| compound | space group | case | theory | mean density of states in a window of roughly ±0.2 eV centred on E$_{F}$ [states/eV per atom] |
|---|---|---|---|---|
| MoO$_{2}$ | - | (110) film, thickness t ≈ 10 Å | PBEsol | 0.429 |
| (110) Ir$_{3}$Pt surface | #123 | film thickness 3.8 Å | SG4 | 1.881 |